Computed values

Ba2Au5SbAs2 [No. 115] was studied in MS0 (remark: doubtful: it includes the strain energy of another functional's geometry), where its energy of mixing from Ba2Au5As3 and Ba2Au5Sb3 in the P-4m2 structure equals 30.37 meV/atom.